Simulation summary

Within HSE06 (relaxed in HSE06) + transition-state theory with r²SCAN prefactors, H_i in low-density a-InGaZnO4 (ρ = 4.75 g/cm³) (N = 168 atoms, sample 1) (remark: a learned potential made the glass; the activation energy is too high, to judge by measurements) is found to have a log10 of the defect diffusivity in cm²/s, charge +1, 100 °C of -15.6. Within HSE06 (relaxed in HSE06) + transition-state theory with r²SCAN prefactors, interstitial hydrogen in amorphous gallium zinc oxide (Ga:Zn = 1:5) (sample-averaged value) (remark: a learned potential made the glass; the activation energy is too high, to judge by measurements) is found to have a log10 of the defect diffusivity in cm²/s, charge +1, 100 °C of -18.4. Within HSE06 + transition-state theory with r²SCAN prefactors, interstitial hydrogen in amorphous tin zinc oxide (Sn:Zn = 1:1) (N = 155 atoms, sample 3) (remark: a learned potential made the glass; the activation energy is too high, to judge by measurements on In-Ga-Zn oxides) is found to have a log10 D_eff [cm²/s] (T = 100 °C, EF = CBM, trapping at q = -1) of -16.0, a log10 D_eff [cm²/s] (T = 200 °C, EF = CBM, trapping at q = -1) of -13.0, a log10 D_eff [cm²/s] (T = 300 °C, EF = CBM, trapping at q = -1) of -11.2 and a log10 D_eff [cm²/s] (T = 400 °C, EF = CBM, trapping at q = -1) of -9.9. O-vacancy defect in an a-In-Zn-O film composition of In:Zn = 5:1 (atomic) (N = 174 atoms, sample 3) was studied in HISS + transition-state theory with r²SCAN prefactors (remark: a learned potential made the glass; not checked against measurements; corrected for the glass's own relaxation), where its log10 of the defect diffusivity in cm²/s, charge +2, 100 °C equals -21.4 and its log10 of the defect diffusivity in cm²/s, charge +2, 200 °C equals -17.0. Within HISS + transition-state theory with r²SCAN prefactors, H_i in a-In-Ga-Zn-O (In:Ga:Zn = 1:3:2) (N = 168 atoms, sample 3) (remark: a learned potential made the glass; the activation energy is too high, to judge by measurements) is found to have a log10 of the defect diffusivity in cm²/s, charge +1, 100 °C of -24.1, a log10 of the defect diffusivity in cm²/s, charge +1, 200 °C of -19.4, a log10 of the defect diffusivity in cm²/s, charge +1, 300 °C of -16.4 and a log10 of the defect diffusivity in cm²/s, charge +1, 400 °C of -14.2. interstitial H in amorphous In-Ge oxide (In:Ge = 5:1) (155-atom sample no. 5) was studied in HISS + transition-state theory with r²SCAN prefactors (remark: a learned potential made the glass; the activation energy is too high, to judge by measurements on In-Ga-Zn oxides), where its log10 of the defect diffusivity in cm²/s, charge +1, 100 °C equals -19.1, its log10 of the defect diffusivity in cm²/s, charge +1, 200 °C equals -15.5, its log10 of the defect diffusivity in cm²/s, charge +1, 300 °C equals -13.2 and its log10 of the defect diffusivity in cm²/s, charge +1, 400 °C equals -11.5. interstitial H in amorphous In2O3 (in cells of 150 atoms) (N = 150 atoms, sample 3) was studied in HISS + transition-state theory with r²SCAN prefactors (remark: a learned potential made the glass; the activation energy is too high, to judge by measurements on In-Ga-Zn oxides), where its log10 of the defect diffusivity in cm²/s, charge +1, 100 °C equals -18.5, its log10 of the defect diffusivity in cm²/s, charge +1, 200 °C equals -15.1, its log10 of the defect diffusivity in cm²/s, charge +1, 300 °C equals -13.0 and its log10 of the defect diffusivity in cm²/s, charge +1, 400 °C equals -11.5. Within DD-PBE0 + transition-state theory with r²SCAN prefactors, H_i in a-SnO2 (N = 156 atoms, sample 3) (remark: a learned potential made the glass; the activation energy is too high, to judge by measurements on In-Ga-Zn oxides) is found to have a log10 of the defect diffusivity in cm²/s, charge +1, 100 °C of -17.5, a log10 of the defect diffusivity in cm²/s, charge +1, 200 °C of -14.3, a log10 of the defect diffusivity in cm²/s, charge +1, 300 °C of -12.3 and a log10 of the defect diffusivity in cm²/s, charge +1, 400 °C of -10.8. Within r²SCAN + transition-state theory, interstitial hydrogen in amorphous indium silicon oxide (In:Si = 14:1) (sample-averaged value) (remark: a learned potential made the glass; the activation energy is too high, to judge by measurements on In-Ga-Zn oxides) is found to have a log10 of the defect diffusivity in cm²/s, charge +1, 100 °C of -18.1, a log10 of the defect diffusivity in cm²/s, charge +1, 200 °C of -14.6, a log10 of the defect diffusivity in cm²/s, charge +1, 300 °C of -12.4 and a log10 of the defect diffusivity in cm²/s, charge +1, 400 °C of -10.8. Within HISS + transition-state theory with r²SCAN prefactors, an O vacancy in amorphous In-Ga-Zn oxide (In:Ga:Zn = 2:3:1) (mean over samples) (remark: a learned potential made the glass; not checked against measurements) is found to have a log10 of the defect diffusivity in cm²/s, charge +2, 100 °C of -23.6. Within DD-PBE0 + transition-state theory with r²SCAN prefactors, interstitial hydrogen in amorphous indium zinc oxide (In:Zn = 1:2) (N = 156 atoms, sample 3) (remark: a learned potential made the glass; the activation energy is too high, to judge by measurements) is found to have a log10 of the defect diffusivity in cm²/s, charge +1, 100 °C of -16.8, a log10 of the defect diffusivity in cm²/s, charge +1, 200 °C of -13.5, a log10 of the defect diffusivity in cm²/s, charge +1, 300 °C of -11.4 and a log10 of the defect diffusivity in cm²/s, charge +1, 400 °C of -9.9. Within HSE06 (relaxed in HSE06) + transition-state theory with r²SCAN prefactors, H_i in a-In-Ga-Mg-O (In:Ga:Mg = 1:1:1) (N = 154 atoms, sample 1) (remark: a learned potential made the glass; the activation energy is too high, to judge by measurements on In-Ga-Zn oxides; corrected for the glass's own relaxation) is found to have a log10 D_eff [cm²/s] (T = 100 °C, EF = CBM, trapping at q = -1) of -18.8, a log10 D_eff [cm²/s] (T = 200 °C, EF = CBM, trapping at q = -1) of -14.9, a log10 D_eff [cm²/s] (T = 300 °C, EF = CBM, trapping at q = -1) of -12.4 and a log10 D_eff [cm²/s] (T = 400 °C, EF = CBM, trapping at q = -1) of -10.7. interstitial hydrogen in amorphous indium tungsten oxide (In:W = 5:1) (N = 165 atoms, sample 1) was studied in HSE06 + transition-state theory with r²SCAN prefactors (remark: a learned potential made the glass; the activation energy is too high, to judge by measurements on In-Ga-Zn oxides), where its log10 of the defect diffusivity in cm²/s, charge +1, 100 °C equals -19.0, its log10 of the defect diffusivity in cm²/s, charge +1, 200 °C equals -15.3, its log10 of the defect diffusivity in cm²/s, charge +1, 300 °C equals -12.8 and its log10 of the defect diffusivity in cm²/s, charge +1, 400 °C equals -11.1. Within HISS + transition-state theory with r²SCAN prefactors, H_i in a-Ga2O3 (N = 180 atoms, sample 8) (remark: a learned potential made the glass; the activation energy is too high, to judge by measurements) is found to have a log10 of the defect diffusivity in cm²/s, charge +1, 100 °C of -17.5, a log10 of the defect diffusivity in cm²/s, charge +1, 200 °C of -14.4, a log10 of the defect diffusivity in cm²/s, charge +1, 300 °C of -12.4 and a log10 of the defect diffusivity in cm²/s, charge +1, 400 °C of -11.0. Within DD-PBE0 + transition-state theory with r²SCAN prefactors, H_i in a-In-Ga-Zn-O (In:Ga:Zn = 3:1:2) (sample-averaged value) (remark: a learned potential made the glass; the activation energy is too high, to judge by measurements) is found to have a log10 D_eff [cm²/s] (T = 100 °C, EF = CBM, trapping at q = -1) of -17.6. O vacancy in amorphous In–Ga–Zn–O with a cation ratio In:Ga:Zn of 3:1:1 (N = 168 atoms, sample 7) was studied in HISS + transition-state theory with r²SCAN prefactors (remark: a learned potential made the glass; not checked against measurements; corrected for the glass's own relaxation), where its log10 of the defect diffusivity in cm²/s, charge +2, 100 °C equals -18.2, its log10 of the defect diffusivity in cm²/s, charge +2, 200 °C equals -14.4, its log10 of the defect diffusivity in cm²/s, charge +2, 300 °C equals -11.9 and its log10 of the defect diffusivity in cm²/s, charge +2, 400 °C equals -10.2. Within HSE06 + transition-state theory with r²SCAN prefactors, interstitial hydrogen in amorphous gallium zinc oxide (Ga:Zn = 1:1) (N = 162 atoms, sample 5) (remark: a learned potential made the glass; the activation energy is too high, to judge by measurements) is found to have a log10 of the defect diffusivity in cm²/s, charge +1, 100 °C of -15.0 and a log10 of the defect diffusivity in cm²/s, charge +1, 200 °C of -12.2. Within r²SCAN + transition-state theory, H_i in a-In-Sn-Zn-O (In:Sn:Zn = 3:1:2) (sample-averaged value) (remark: a learned potential made the glass; the activation energy is too high, to judge by measurements on In-Ga-Zn oxides) is found to have a log10 D_eff [cm²/s] (T = 100 °C, EF = CBM, trapping at q = -1) of -16.7, a log10 D_eff [cm²/s] (T = 200 °C, EF = CBM, trapping at q = -1) of -13.6, a log10 D_eff [cm²/s] (T = 300 °C, EF = CBM, trapping at q = -1) of -11.6 and a log10 D_eff [cm²/s] (T = 400 °C, EF = CBM, trapping at q = -1) of -10.2.